Relaxed structures from a DFT study of an O vacancy near the interface of HfO2 on Ga-terminated GaAs(001)

They can include metastable forms and reference structures, such as a clean host or a free molecule. Learned potentials proposed many of the starting structures, and made any amorphous part.

A periodic cell (As80Ga96H4Hf76O173, charge +2), relaxed in HSE06:
429
Lattice="11.3358 11.3358 0 -11.3358 11.3358 0 0.2078 -0.655 27.7449" pbc="T T T"
Ga -5.345 13.759 0.093
Ga 5.953 13.778 0.124
Ga -5.876 8.301 0.187
Ga 5.459 8.256 0.219
Ga -3.024 11.397 0.186
Ga -8.031 10.809 0.277
Ga 8.238 11.39 0.294
Ga -0.325 2.9 0.443
Ga 2.578 5.456 0.429
Ga 3.366 10.77 0.382
Ga -0.293 14.266 0.391
Ga 2.582 16.805 0.421
Ga 0.441 8.077 0.584
Ga 0.444 19.424 0.576
Ga -2.617 5.367 0.794
Ga -2.593 16.735 0.771
As -4.144 9.613 1.564
As 7.164 9.581 1.613
As -6.941 12.584 1.59
As 4.396 12.589 1.65
As 4.235 6.777 1.743
As -1.446 12.568 1.691
As 4.244 18.141 1.723
As 1.363 3.973 1.849
As -9.672 9.734 1.812
As 1.663 9.71 1.836
As 9.857 12.56 1.758
As -4.197 15.27 1.772
As 1.374 15.317 1.841
As 7.114 15.262 1.811
As -1.231 6.944 1.955
As -1.21 18.283 1.967
Ga -5.519 11.114 3.035
Ga 5.812 11.1 3.079
Ga 0.096 11.161 3.092
Ga -8.381 13.918 3.119
Ga 2.939 13.925 3.142
Ga -5.601 16.766 3.145
Ga 5.717 16.788 3.149
Ga 0.097 22.491 3.106
Ga -2.758 8.392 3.196
Ga -2.765 13.951 3.244
Ga -2.745 19.713 3.216
Ga 2.935 8.22 3.276
Ga 8.557 13.954 3.289
Ga 2.935 19.579 3.255
Ga 0.107 5.461 3.352
Ga 0.12 16.8 3.355
As -4.176 6.895 4.549
As -6.953 9.741 4.544
As 4.369 9.727 4.566
As -1.31 9.789 4.583
As -4.18 12.515 4.592
As 1.494 12.55 4.561
As 7.148 12.507 4.625
As -9.828 12.552 4.553
As -7.015 15.379 4.577
As 4.313 15.39 4.585
As -4.174 18.217 4.556
As -1.306 21.12 4.6
As -1.362 4.05 4.678
As 1.527 6.879 4.721
As -1.357 15.375 4.662
As 1.539 18.227 4.716
Ga 0.116 2.636 6.023
Ga -2.783 5.508 6.041
Ga -5.564 8.332 5.994
Ga 5.77 8.319 6.001
Ga 0.081 8.358 6.041
Ga -8.405 11.135 5.986
Ga 2.918 11.129 5.993
Ga -2.725 11.177 6.039
Ga -5.573 13.982 6.001
Ga 0.106 13.97 6.03
Ga 5.752 13.986 6.009
Ga -2.779 16.827 6.039
Ga 0.086 19.688 6.048
Ga 2.965 5.462 6.077
Ga 8.614 11.17 6.056
Ga 2.962 16.81 6.084
As 1.515 4.058 7.442
As -1.354 6.941 7.426
As 7.169 9.745 7.424
As -4.161 9.754 7.418
As -6.999 12.579 7.402
As 4.327 12.576 7.402
As 1.511 15.394 7.442
As -1.358 18.269 7.427
As -1.307 1.263 7.469
As -4.184 4.086 7.466
As -6.965 6.937 7.463
As 4.364 6.928 7.466
As -9.826 9.767 7.468
As 1.501 9.761 7.473
As -1.315 12.593 7.473
As -4.181 15.413 7.471
Ga 0.084 5.511 8.809
Ga -2.76 8.36 8.849
Ga -5.572 11.193 8.836
Ga 5.754 11.189 8.833
Ga -8.37 14.012 8.842
Ga 2.964 14.011 8.841
Ga 0.076 16.84 8.81
Ga 0.095 -0.143 8.91
Ga -2.724 2.692 8.889
Ga -5.567 5.535 8.912
Ga 5.769 5.532 8.914
Ga 2.93 8.345 8.896
Ga -8.393 8.355 8.89
Ga 8.568 8.351 8.854
Ga 0.091 11.189 8.917
Ga -2.73 14.016 8.901
As 1.493 18.223 10.232
As 1.571 1.297 10.278
As 4.338 4.1 10.301
As -1.313 4.157 10.291
As 1.491 6.88 10.256
As -4.155 6.992 10.314
As 7.168 6.991 10.329
As -6.965 9.813 10.295
As -1.402 9.786 10.286
As 4.357 9.806 10.293
As 9.921 9.8 10.274
As -4.169 12.588 10.297
As 1.571 12.634 10.278
As 7.163 12.6 10.272
As 4.337 15.432 10.297
As -1.319 15.483 10.298
Ga 0.194 2.77 11.646
Ga 0.017 8.303 11.593
Ga 0.021 19.653 11.553
Ga 2.9 5.494 11.734
Ga -2.722 5.598 11.717
Ga 2.978 11.249 11.733
Ga -8.351 11.255 11.73
Ga -5.566 14.028 11.712
Ga 5.786 14.033 11.708
Ga 0.202 14.107 11.65
Ga 2.893 16.836 11.711
Ga -2.733 16.921 11.722
Ga -5.534 8.454 11.753
Ga 5.778 8.457 11.767
Ga -2.843 11.145 11.794
Ga 8.471 11.166 11.779
As -1.278 1.35 12.923
As -9.858 9.717 12.873
As 1.479 9.719 12.899
As -1.252 12.673 12.933
As -7.002 6.995 13.009
As -4.145 4.189 13.123
As 4.323 7 13.055
As -4.164 15.512 13.135
As -1.371 18.374 13.143
As -1.378 7.017 13.187
As -6.928 12.675 13.244
As 4.409 12.678 13.226
As 1.517 15.453 13.248
As 1.54 4.077 13.253
As -4.251 9.795 13.383
As 7.03 9.855 13.372
Ga 11.161 10.918 14.111
Ga -0.188 10.898 14.15
Ga -2.749 2.618 14.332
Ga -8.524 8.324 14.347
Ga -2.753 13.932 14.312
Ga 2.773 8.309 14.396
Ga 5.589 16.835 14.43
Ga 5.559 5.467 14.458
Ga 0.296 5.816 14.453
Ga 0.291 17.216 14.459
Ga 8.717 8.574 14.634
Ga 3.272 14.337 14.621
Ga 3.27 2.969 14.693
Ga -2.595 8.525 14.758
Ga -5.27 11.666 14.785
Ga 6 11.709 14.871
O 9.767 10.056 15.007
O 1.657 18.355 15.039
O 1.602 7.019 15.052
O -1.522 10.001 15.088
O -3.653 12.527 15.052
O 7.561 12.657 15.097
O 4.262 4.415 15.323
O 4.297 15.749 15.273
H -7.955 9.313 15.406
H 3.305 9.308 15.487
O -10.8 11.301 15.783
O 0.574 11.253 15.819
O -2.279 3.019 16.104
O -5.416 6.158 16.13
O 3.126 13.373 16.148
O -2.328 14.369 16.092
O -0.153 5.434 16.235
O 5.925 6.09 16.162
O -0.246 16.87 16.227
O 8.224 7.814 16.281
O -8.202 13.436 16.273
O -3.131 7.811 16.408
O -0.411 19.572 16.463
O -0.503 8.137 16.554
O -5.467 12.278 16.579
O 5.844 12.219 16.711
O 5.451 9.127 16.842
O -5.823 9.179 16.81
Hf 10.45 10.29 17
Hf 1.702 12.321 17.043
Hf 1.328 6.977 17.106
O 3.391 7.26 17.123
Hf -0.786 10.219 17.075
Hf -9.686 12.296 17.098
O 0.764 14.144 17.135
Hf 1.411 18.451 17.084
O 3.481 18.669 17.123
O 0.814 2.807 17.193
O -8.003 11.195 17.172
Hf -3.471 12.849 17.171
Hf 7.841 12.896 17.211
Hf -0.915 15.241 17.234
Hf 4.221 16.667 17.174
Hf -0.881 3.856 17.291
Hf 4.21 5.271 17.258
Hf 6.438 7.598 17.385
O -2.459 11.245 17.41
O 3.383 11.19 17.404
O 8.74 11.228 17.36
Hf -4.945 7.618 17.465
O 2.196 16.571 17.58
O 2.207 5.161 17.696
O 1.584 8.975 17.745
Hf 3.666 9.249 17.811
Hf -7.545 9.388 17.827
Hf -1.601 18.711 17.79
O 1.687 20.383 17.786
Hf -1.646 7.381 17.966
Hf -6.762 12.77 18.023
Hf 4.584 12.867 18.151
O 4.075 14.905 18.238
O -2.056 16.721 18.22
O 0.016 0.362 18.279
O -2.023 5.36 18.259
O -7.224 14.87 18.339
O 0.158 11.637 18.383
O -2.064 2.417 18.598
O -2.058 13.787 18.576
O -6.005 6.088 18.654
O 5.302 6.212 18.675
O -1.076 20.525 18.744
O 7.92 7.856 18.801
Hf 1.964 15.051 18.832
O 0.191 18.335 18.804
Hf 2.012 3.579 18.921
O 0.193 6.939 18.883
O -3.457 7.881 18.916
O -1.002 9.191 18.872
O 2.466 13.052 18.945
O -4.727 13.323 18.851
O 6.568 13.356 18.91
O -8.83 12.894 19.046
O -6.446 11.133 19.149
O -0.026 3.91 19.231
O -0.046 15.318 19.165
O -6.399 8.454 19.319
O 4.898 8.634 19.391
Hf 0.924 8.915 19.713
Hf 0.833 20.31 19.659
O 2.715 10.014 19.842
O 4.51 11.756 19.84
Hf -0.857 12.693 19.824
Hf -0.887 1.256 19.917
O -8.705 10.069 20.024
O 2.505 18.635 20.044
O 2.508 7.342 20.11
Hf -1.692 16.168 20.124
Hf -1.672 4.752 20.154
Hf -6.861 6.733 20.448
O -3.627 4.345 20.545
Hf 4.513 6.801 20.506
O -3.628 15.713 20.514
O -2.536 12.009 20.643
O 2.305 4.536 20.702
Hf 7.969 8.158 20.728
Hf 2.411 11.929 20.712
O 8.653 12.028 20.672
Hf -3.808 13.634 20.659
O 2.32 15.868 20.655
O 0.149 22.119 20.702
Hf -6.508 9.96 20.752
Hf 7.428 13.631 20.761
Hf -3.397 8.079 20.856
Hf 4.744 10.011 20.888
O 0.539 10.729 20.97
O 0.766 13.271 21.019
O 0.698 1.922 21.105
O -2.037 6.572 21.066
Hf -9.153 11.752 21.117
O -2.072 17.952 21.075
O -1.645 2.906 21.215
O -4.937 6.892 21.169
O 6.447 6.958 21.168
O 6.706 9.7 21.222
O -1.6 14.296 21.15
O 5.069 4.828 21.282
O -4.599 9.673 21.27
O 5.099 16.086 21.258
Hf 1.499 17.756 21.532
O 0.443 19.541 21.541
O -0.158 5.162 21.608
Hf 1.501 6.367 21.564
O 0.398 8.141 21.59
O 9.2 9.482 21.623
O -0.148 16.545 21.55
O -2.128 9.462 21.664
O -4.849 12.361 21.844
O 3.526 13.414 21.795
O -7.921 13.431 21.858
O -6.988 8.314 21.95
O 4.38 8.349 22.037
O 6.322 12.251 21.988
O -7.377 11.136 22.06
Hf -4.52 5.182 22.223
O 3.464 10.981 22.247
Hf -4.512 16.538 22.212
Hf 3.546 3.989 22.324
Hf 7.93 10.908 22.344
Hf -3.434 10.951 22.34
Hf 3.567 15.318 22.291
O 3.278 6.172 22.45
Hf 0.026 14.625 22.427
O 3.282 17.472 22.399
Hf -0.023 3.255 22.499
Hf -0.385 9.887 22.573
Hf -0.305 21.283 22.631
O -9.794 10.834 22.835
O 7.191 14.545 22.768
O -4.078 14.613 22.786
Hf -1.266 6.433 23.087
Hf -1.269 17.785 23.078
O -3.356 6.664 23.187
O 9.77 11.524 23.244
O -1.605 11.479 23.254
O -3.343 17.903 23.253
O 1.803 3.828 23.421
Hf 4.52 12.395 23.423
O 1.836 15.159 23.372
Hf -6.854 12.45 23.501
O -1.391 4.44 23.642
O 0.735 6.507 23.6
O -1.318 15.757 23.613
O 0.75 17.858 23.568
O -1.192 19.755 23.737
Hf -7.167 7.514 23.79
O -1.142 8.432 23.846
O -5.74 5.799 23.922
Hf 4.23 7.498 23.872
O 5.632 5.783 23.973
O 0.159 13.453 24.021
O -6.659 14.628 24
O 4.669 14.607 23.998
O 0.103 2.11 24.108
O -3.79 10.129 24.097
O 7.622 10.195 24.15
O 0.547 10.606 24.325
O 4.489 10.491 24.523
O -6.969 10.562 24.562
O -5.141 12.283 24.595
O -8.548 12.617 24.645
O 2.823 12.563 24.609
O 2.524 19.72 24.644
O -5.551 8.243 24.701
O 2.568 8.374 24.7
O 6.134 12.284 24.706
Hf -4.132 14.016 24.705
Hf 7.117 14.011 24.727
O 5.868 8.227 24.756
Hf -9.035 10.436 24.837
O 0.117 21.64 24.834
Hf 2.497 10.442 24.953
Hf -4.121 6.75 25.119
Hf -0.875 12.068 25.062
O 3.355 17.327 25.118
Hf -0.976 0.732 25.162
O -3.773 4.635 25.164
O 3.376 5.985 25.156
Hf 7.318 6.749 25.184
Hf 1.727 14.223 25.236
O -3.671 15.94 25.243
O -2.372 2.291 25.336
Hf 1.681 2.884 25.287
O -1.846 6.454 25.285
O -2.285 13.575 25.281
O -1.734 17.794 25.264
Hf -5.184 10.19 25.45
Hf 1.462 17.884 25.443
Hf 1.478 6.543 25.461
Hf 6.243 10.183 25.507
Hf 4.879 4.64 25.648
Hf -1.564 15.775 25.632
Hf 4.853 15.991 25.635
Hf -1.627 4.415 25.674
O 0.482 4.662 25.695
Hf -1.543 8.583 25.738
O 0.556 15.972 25.66
Hf -1.398 20.105 25.661
O -3.458 8.36 26.227
O 8.014 8.405 26.189
O -1.626 10.547 26.384
O 0.484 13.056 26.442
O -5.389 14.313 26.431
O 0.428 1.707 26.488
O 9.555 10.645 26.515
O 5.927 14.351 26.474
O 3.174 3.817 26.565
O -5.486 6.22 26.633
O 0.154 7.891 26.554
O 3.178 15.153 26.554
O 0.171 19.239 26.551
O 5.9 6.201 26.662
O -8.971 10.636 26.736
O 2.441 10.618 26.81
O -4.297 11.53 27.082
H -2.881 5.455 27.206
O -6.375 9.22 27.193
O 4.968 9.183 27.233
O 6.97 11.528 27.166
H -2.84 16.9 27.234
O 1.86 6.26 27.525
O -1.249 14.943 27.526
O 1.856 17.598 27.512
O -1.271 3.579 27.56

A periodic cell (As80Ga96H4Hf76O173, charge +1, net moment 1 μB), relaxed in HSE06:
429
Lattice="11.3358 11.3358 0 -11.3358 11.3358 0 0.2078 -0.655 27.7449" pbc="T T T"
Ga -5.823 8.33 0.245
Ga 3.371 10.831 0.196
Ga -7.962 10.869 0.193
Ga -3.066 11.58 0.203
Ga 5.519 8.296 0.253
Ga 8.318 11.714 0.256
Ga -0.27 14.384 0.325
Ga -0.264 3.057 0.377
Ga -5.403 13.989 0.411
Ga 2.532 5.546 0.451
Ga 5.907 14.023 0.455
Ga 2.505 16.899 0.465
Ga 0.415 8.142 0.572
Ga 0.403 19.51 0.572
Ga -2.655 5.58 0.8
Ga -2.64 16.909 0.769
As 7.201 9.775 1.539
As -4.178 9.741 1.595
As 4.339 12.605 1.648
As -6.978 12.613 1.654
As -1.391 12.673 1.675
As -1.387 1.383 1.761
As 4.226 6.867 1.758
As -9.652 9.829 1.757
As 1.684 9.808 1.754
As 4.209 18.225 1.751
As 1.36 4.072 1.895
As 1.337 15.394 1.877
As -4.173 15.467 1.917
As -1.2 7.037 2.019
As 7.152 15.481 1.959
As -1.205 18.376 2.004
Ga -11.199 11.249 3.088
Ga -5.552 11.169 3.102
Ga 0.131 11.244 3.06
Ga 5.804 11.171 3.072
Ga 2.92 13.993 3.143
Ga -5.644 5.602 3.232
Ga 2.926 8.334 3.246
Ga -2.746 8.506 3.196
Ga 8.596 8.527 3.175
Ga -8.402 13.998 3.152
Ga -5.622 16.918 3.225
Ga -2.741 2.718 3.305
Ga -2.73 14.027 3.252
Ga 2.91 19.678 3.25
Ga 0.115 5.548 3.4
Ga 0.103 16.878 3.386
As -4.168 7.023 4.588
As -6.982 9.799 4.589
As 4.373 9.802 4.568
As -1.282 9.883 4.576
As -9.826 12.623 4.587
As -4.166 12.588 4.592
As 1.499 12.613 4.572
As 7.158 12.587 4.602
As -7.014 15.454 4.6
As 4.305 15.455 4.593
As -4.159 18.364 4.57
As -1.281 21.216 4.586
As -1.35 4.133 4.721
As 1.553 6.974 4.728
As -1.356 15.448 4.697
As 1.539 18.304 4.722
Ga 0.114 2.7 6.049
Ga -5.572 8.411 6.03
Ga 0.086 8.43 6.038
Ga 5.766 8.408 6.021
Ga -8.414 11.2 6.018
Ga -2.714 11.244 6.033
Ga 2.926 11.195 5.997
Ga 8.617 11.244 6.037
Ga -5.563 14.046 6.004
Ga 0.11 14.027 6.039
Ga 5.759 14.049 6.001
Ga -2.788 16.916 6.037
Ga 0.081 19.758 6.044
Ga 2.965 5.537 6.088
Ga -2.791 5.587 6.055
Ga 2.954 16.871 6.084
As 1.523 4.119 7.45
As -1.342 7.004 7.431
As -4.146 9.823 7.425
As 7.185 9.818 7.426
As -6.982 12.634 7.41
As 4.344 12.63 7.402
As 1.518 15.445 7.444
As -1.348 18.327 7.43
As -1.311 1.313 7.476
As -4.185 4.141 7.468
As -6.965 6.982 7.468
As 4.374 6.988 7.473
As -9.831 9.814 7.482
As 1.511 9.818 7.476
As -1.308 12.644 7.477
As -4.175 15.477 7.47
Ga 2.974 2.725 8.838
Ga 0.082 5.556 8.812
Ga -2.758 8.408 8.848
Ga 8.569 8.4 8.847
Ga -5.563 11.238 8.842
Ga 5.765 11.239 8.837
Ga 2.973 14.055 8.836
Ga 0.08 16.879 8.808
Ga 0.083 -0.105 8.911
Ga -2.73 2.735 8.889
Ga -5.574 5.575 8.913
Ga 5.769 5.579 8.912
Ga -8.4 8.386 8.892
Ga 2.929 8.389 8.897
Ga 0.092 11.23 8.916
Ga -2.724 14.062 8.894
As 1.507 18.236 10.238
As 1.574 1.33 10.256
As 4.34 4.144 10.296
As -1.314 4.19 10.286
As 1.497 6.912 10.258
As -4.155 7.028 10.302
As 7.18 7.025 10.319
As -6.957 9.833 10.282
As -1.391 9.815 10.289
As 4.374 9.833 10.285
As 9.934 9.816 10.279
As -4.152 12.622 10.293
As 7.171 12.636 10.282
As 1.58 12.666 10.265
As -1.303 15.508 10.293
As 4.337 15.469 10.298
Ga 0.199 2.795 11.626
Ga 0.015 8.318 11.597
Ga 0.03 19.653 11.553
Ga 2.898 5.519 11.741
Ga -2.732 5.625 11.703
Ga -5.552 8.455 11.75
Ga -8.359 11.267 11.695
Ga 2.985 11.272 11.705
Ga -5.562 14.058 11.681
Ga 0.218 14.127 11.652
Ga 5.781 14.066 11.701
Ga 2.893 16.844 11.737
Ga -2.721 16.943 11.7
Ga 5.777 8.464 11.76
Ga -2.836 11.162 11.791
Ga 8.477 11.171 11.77
As -1.252 1.345 12.89
As -9.823 9.7 12.854
As 1.519 9.71 12.875
As -1.22 12.666 12.918
As -6.992 6.987 13.038
As -4.154 4.229 13.112
As 4.347 6.993 13.071
As -4.15 15.529 13.098
As -1.34 18.343 13.141
As 1.516 4.109 13.247
As -1.39 7.021 13.184
As -6.953 12.704 13.175
As 4.391 12.702 13.185
As 1.524 15.453 13.275
As -4.261 9.793 13.358
As 7.059 9.823 13.355
Ga -0.146 10.878 14.118
Ga 11.177 10.892 14.058
Ga -2.729 2.647 14.249
Ga -2.725 13.955 14.253
Ga 2.766 8.272 14.392
Ga 2.804 19.634 14.371
Ga 5.577 5.429 14.46
Ga 0.265 5.829 14.484
Ga 5.584 16.826 14.487
Ga 0.285 17.187 14.523
Ga 3.251 2.98 14.642
Ga 8.738 8.507 14.626
Ga -5.316 11.66 14.681
Ga 5.99 11.672 14.747
Ga 3.274 14.32 14.654
Ga -2.632 8.504 14.751
O 9.822 9.969 14.944
O -3.719 12.577 14.917
O 7.538 12.672 14.935
O -1.5 9.947 14.995
O 1.579 7.018 15.073
O 1.676 18.311 15.082
O 4.25 4.401 15.304
O 4.31 15.719 15.321
H -7.958 9.273 15.432
H 3.31 9.299 15.463
O -10.78 11.248 15.728
O 0.593 11.182 15.792
O -2.265 2.981 16.041
O 3.123 13.308 16.146
O -2.307 14.315 16.05
O 6.003 5.951 16.182
O -5.39 6.114 16.191
O -8.221 13.394 16.191
O -0.192 5.42 16.26
O -0.272 16.81 16.278
O -3.034 19.063 16.287
O -3.117 7.824 16.437
O -5.508 12.195 16.474
O -0.367 19.498 16.482
O -0.464 8.107 16.568
O 5.842 12.109 16.572
O 5.572 8.967 16.716
O -5.822 9.143 16.851
Hf 10.48 10.214 16.943
O 3.422 7.193 17.023
Hf -0.84 10.189 16.994
Hf -9.68 12.269 17.032
Hf -3.502 12.792 17.018
Hf 7.833 12.821 17.018
Hf 1.346 6.971 17.149
Hf 1.709 12.245 17.079
O 0.757 14.095 17.138
Hf 1.467 18.396 17.136
O 0.775 2.778 17.179
O -8.009 11.142 17.157
O -2.548 11.161 17.239
O 8.766 11.167 17.208
O 3.522 18.632 17.2
Hf -0.924 3.841 17.29
Hf 4.227 5.23 17.262
Hf -0.934 15.168 17.276
Hf 4.248 16.611 17.257
Hf 6.541 7.469 17.376
O 3.39 11.082 17.365
Hf -4.942 7.591 17.522
Hf 3.809 9.153 17.632
O 2.215 16.503 17.584
O 2.204 5.138 17.683
O 1.71 8.938 17.825
Hf -1.544 18.664 17.846
O 1.732 20.35 17.81
Hf -7.513 9.369 17.897
Hf -1.635 7.373 17.995
Hf -6.784 12.723 17.952
Hf 4.57 12.779 18.06
O 0.039 0.296 18.195
O -2.083 5.331 18.303
O 0.076 11.601 18.257
O -7.252 14.819 18.296
O 4.075 14.851 18.266
O -2.105 16.667 18.281
O -2.157 2.354 18.578
O -4.793 13.307 18.632
O 6.586 13.437 18.594
O -2.174 13.676 18.577
O -5.98 6.066 18.735
O 5.315 6.198 18.674
O -1.029 20.5 18.722
O 7.943 7.814 18.845
O -1.013 9.19 18.809
Hf 1.961 14.922 18.815
O 0.232 18.294 18.845
Hf 1.973 3.545 18.887
O 0.186 6.93 18.911
O 2.484 12.952 18.92
O -3.458 7.849 18.971
O -8.839 12.861 18.97
O -0.085 3.88 19.205
O -6.428 11.141 19.162
O -0.087 15.263 19.174
O 4.825 8.635 19.341
O -6.301 8.455 19.387
O 4.938 11.61 19.594
Hf 0.912 9 19.712
Hf 0.878 20.313 19.664
Hf -0.778 1.149 19.841
Hf -0.765 12.453 19.883
O 2.5 7.373 20.096
O -8.63 10.085 20.068
O 2.534 18.667 20.076
Hf -1.733 4.702 20.183
Hf -1.744 16.085 20.164
O 2.641 10.166 20.261
Hf -3.689 13.483 20.286
Hf 7.615 13.469 20.308
O 8.783 11.807 20.425
Hf -6.83 6.751 20.538
Hf 4.486 6.848 20.535
O -2.549 11.803 20.45
O 2.238 4.614 20.601
O 2.254 15.928 20.579
O 0.203 22.094 20.668
Hf 7.915 8.11 20.787
Hf -6.495 9.99 20.817
Hf 4.786 10.092 20.828
O 0.185 10.753 20.788
O -3.65 15.478 20.813
O -3.636 4.119 20.853
Hf -3.472 8.051 20.916
O 0.781 1.9 21.024
O 0.78 13.236 21.041
O -1.628 2.751 21.095
O -2.097 6.548 21.091
Hf -9.062 11.784 21.142
O -1.614 14.13 21.063
O -2.109 17.907 21.09
O 4.99 4.836 21.272
O 6.451 6.849 21.301
O 6.733 9.726 21.261
O 5.023 16.061 21.308
O -4.934 6.796 21.405
O -4.611 9.706 21.403
Hf 2.187 11.747 21.39
Hf 1.415 6.407 21.508
O 0.421 8.205 21.546
O -0.21 16.484 21.522
Hf 1.454 17.75 21.514
O 0.439 19.529 21.517
O -0.224 5.087 21.558
O 9.229 9.419 21.611
O -2.154 9.426 21.665
O -7.859 13.553 21.707
O -4.627 12.537 21.806
O 3.463 13.471 21.794
O 6.71 12.525 21.858
O -6.995 8.355 21.96
O 4.405 8.355 21.99
O -7.219 11.29 22.137
Hf 3.382 4.106 22.232
Hf 3.372 15.387 22.203
Hf -3.308 11.013 22.301
Hf 8.046 10.969 22.262
Hf -4.682 4.929 22.447
O 3.193 6.249 22.442
O 4.02 11.182 22.385
Hf -0.067 14.554 22.389
Hf -4.682 16.355 22.379
O 3.241 17.547 22.435
Hf -0.084 3.123 22.451
Hf -0.284 21.217 22.619
Hf -0.39 9.815 22.667
O -9.739 10.77 22.761
O 1.419 10.787 23.039
Hf -1.327 6.253 23.066
O 9.888 11.547 23.148
O -1.43 11.626 23.05
Hf -1.318 17.692 23.071
O 1.619 3.902 23.225
O 1.633 15.295 23.223
O -3.364 6.211 23.334
O -3.363 17.575 23.336
Hf -6.642 12.832 23.371
Hf 4.756 12.835 23.422
O 0.654 6.449 23.539
O 0.665 17.801 23.532
O -1.422 4.229 23.586
O -4.998 14.425 23.57
O 6.367 14.408 23.614
O -1.401 15.606 23.552
O -1.302 8.238 23.693
O -1.254 19.681 23.721
Hf 4.192 7.626 23.866
Hf -7.179 7.655 23.85
O 0.406 13.344 23.927
O 0.347 1.969 24.017
O 5.543 5.657 24.024
O -5.749 5.656 24.088
O 7.715 10.264 24.086
O 3.89 3.43 24.187
O -3.566 10.357 24.189
O 3.913 14.787 24.188
O -6.974 9.786 24.439
O -5.272 8.039 24.502
O 6.101 7.98 24.547
O 2.32 8.339 24.525
O 4.477 9.721 24.51
O -8.351 12.464 24.502
O 2.305 19.652 24.53
O 3.035 12.496 24.584
Hf -8.905 10.4 24.692
Hf 2.651 10.413 24.691
O -5.437 12.059 24.792
O 0.142 21.568 24.775
O 5.945 12.049 24.852
O -0.407 10.218 25.031
Hf -0.759 12.183 24.965
Hf -0.784 0.723 25.139
Hf 1.911 2.932 25.078
Hf 1.935 14.309 25.08
O 3.365 6.145 25.235
O 3.348 17.483 25.229
O -2.183 2.185 25.336
O -1.766 6.333 25.318
Hf -4.001 6.52 25.273
Hf 6.309 9.799 25.342
Hf -5.144 9.871 25.299
O -2.2 13.499 25.295
Hf -4.221 13.697 25.299
O -1.727 17.659 25.286
Hf -3.931 17.863 25.291
Hf 1.425 6.582 25.41
Hf 7.139 13.69 25.376
Hf 1.405 17.931 25.414
O -3.576 4.406 25.548
O -3.575 15.734 25.506
Hf -1.494 4.264 25.611
O 0.601 4.598 25.588
Hf -1.508 8.584 25.603
Hf -1.486 15.64 25.572
O 0.609 15.939 25.58
Hf -1.43 20.152 25.623
Hf 4.757 4.694 25.674
Hf 4.738 16.039 25.703
O -3.432 8.362 26.14
O 7.974 8.387 26.128
O 0.514 13.172 26.385
O 0.512 1.812 26.451
O 0.089 7.869 26.547
O 9.565 10.689 26.473
O 3.106 3.888 26.645
O -8.857 10.63 26.608
O 2.47 10.57 26.592
O -5.599 14.385 26.624
O 0.083 19.266 26.55
O 5.864 6.229 26.689
O -5.504 6.254 26.699
O 5.722 14.41 26.663
O 3.082 15.233 26.657
O 5.096 9.24 27.203
O -6.236 9.277 27.163
O -4.029 12.209 27.178
O 7.323 12.286 27.233
H -3.114 5.913 27.522
O 1.801 6.309 27.512
H -3.076 17.242 27.468
O 1.77 17.656 27.513
O -1.3 3.739 27.599
O -1.302 15.068 27.555
